{"compound": "amorphous InGaZnO4", "system": "In atom (neighbours O at 2.03, 2.10, 2.13, 2.24 and 2.25 Å; nearest metal Ga at 3.04 Å; 2.37 Å from the defect) at an O vacancy (charge +1; the missing O was bonded to 3 In and 1 Zn; nearest metals Zn at 1.8 Å, In at 2.2 Å, In at 2.4 Å, In at 2.5 Å and Zn at 3.0 Å)", "method": "DFT (r2SCAN)", "remark": "a learned potential made the glass; this form is never the stable one in HSE06", "net s spin on the atom (in its PAW sphere) [electrons]": 0.004, "net p spin on the atom (in its PAW sphere) [electrons]": 0.003, "net d spin on the atom (in its PAW sphere) [electrons]": 0.003}